With RPBE on r2SCAN geometries, we obtain for an added Ga atom in a-W₄N (relaxed from the largest voids, mean over sites) (remark: the same calculation in r2SCAN missed its lab check; a learned potential made the glass; the glass settled further at some sites; single hops understate the barrier to diffusion) a minimum single-hop barrier of 1.33 eV and a solution energy at the transition state of the lowest-barrier hop (bulk Ga reference) of 2.16 eV.

Calculations on an O atom (of a hydroxyl; neighbours Ga at 1.92 Å (which has 5 O), Ga at 2.04 Å (5 O); H at 0.973 Å; 0.97 Å from the defect) at interstitial H (charge +1; as a hydroxyl; nearest metals Ga at 2.4 Å, Ga at 2.4 Å, Ga at 2.7 Å, Ga at 2.8 Å and Ga at 3.0 Å) in amorphous ternary oxide containing indium and gallium in a mole ratio of 1 to 2 (1 eV broadening, energy scale calibrated to ZnO's measured peak) with r2SCAN with half a core hole (remark: such values missed their lab check; a learned potential made the glass; includes a lasting rearrangement of the glass) yield an O K-edge XANES onset energy at σ = 0.25 Mb of 534.33 eV, an O K-edge absorption centroid position in the 528–548 eV window of 540.50 eV, a X-ray absorption peak energy E_p (O K edge, 1st of 3 peaks) of 538.5 eV, a hν at the 2nd of 3 O K-edge absorption maxima of 540.6 eV and an energy of the 3rd of 3 peaks in the O K-edge XAS spectrum of 547.0 eV.

With PBEsol on HSE06 geometries, we obtain for the gallium–lanthanum complex (GaAl–LaAl) in alpha-aluminum(III) oxide (R3̄c) (charge +2, spin 1, about C1 symmetry, nucleus: O with 4 Al at 1.85 to 2.00 Å, 2.51 Å from the atom with the most spin) an isotropic ¹⁷O hyperfine constant A_iso of -2.48 MHz, a ¹⁷O anisotropic HFCC A_aniso (A∥ = A_iso + 2A_aniso) of -6.19 MHz, an oxygen-17 quadrupole coupling constant (QCC) of 1.41 MHz and a spin-up minus spin-down electron count in the atom's Voronoi cell of 0.075 electrons.

With binary-encounter-Bethe (BEB) theory on Hartree-Fock orbitals with an ωB97M-V threshold, we obtain for gaseous CuCp(C2Me2) (name: (2-butyne)(cyclopentadienyl)copper) (remark: not checked against measurements) a rate coefficient for ionization by electron impact (Maxwell–Boltzmann distribution, k_BT_e = 2 eV) of 1.4e-15 m³/s.

With r2SCAN+rVV10, we obtain for the band of the antisymmetric deformation of CH3 bonded to Si (4 modes per cell) at the reacting site after the step O-H* + SiMe3(OMe) → O-SiMe2(OMe)* + CH4 on a-SiO₂ with 4.1 surface OH sites per nm² (1.5 nm² cell) (remark: such values missed their lab check in r2SCAN+rVV10; one small patch, and a learned potential made the glass; the product may have lower forms) a ν̃_harm of the band's lowest-wavenumber component of 1432 cm-1 and a maximum harmonic wavenumber among the band's modes of 1448 cm-1.

With rev-vdW-DF2, we obtain for the band of the S-H stretch of weakly hydrogen-bonded SH bonded to Zn (one mode per cell) on ZB ZnS(110) at a coverage of 1 H₂S per top-layer Zn (2/3 as H₂S*, 1/3 as SH* + H*) (1.2 nm² cell) (remark: not checked against measurements) an absolute IR intensity A per cell (E-field perpendicular to the surface) of 5.8 km/mol.

Calculations on a free-standing (-111) film of 6 cation layers cut from monoclinic (P21/c) Hf0.5Zr0.5O2 (Hf and Zr in alternate planes, bare, doped with 1 Ca for Hf and 1 O vacancy per 44 Å² cell, dopants in the second cation layer) with r2SCAN on r2SCAN+rVV10 geometries (remark: the same calculation in r2SCAN+rVV10 missed its lab check; includes a move of the O vacancy to the surface) yield a segregation energy of Ca from the film's middle, negative if favorable of -0.913 eV per Ca.

Calculations on a regular Si-Si bond near the SiO₂/strained-Si₀.₇₅Ge₀.₂₅(001) interface (lattice-matched in plane to Si) (1.5 Å into the Si0.75Ge0.25 from interface 1, total charge 0, reaction: Si-Si + H2 → Si-H + H-Si) with r2SCAN + transition-state theory with a kT/h prefactor (remark: one path at one site in one model; not checked against measurements) yield a common logarithm of the forward rate coefficient in s⁻¹, with zero-point correction, at 125 °C of 0.9, a common logarithm of the forward rate coefficient in s⁻¹, with zero-point correction, at 400 °C of 6.0, a log10 k_r (s⁻¹, ZPE-corrected, T = 125 °C) of -3.3 and a log10 k_r (s⁻¹, ZPE-corrected, T = 400 °C) of 3.5.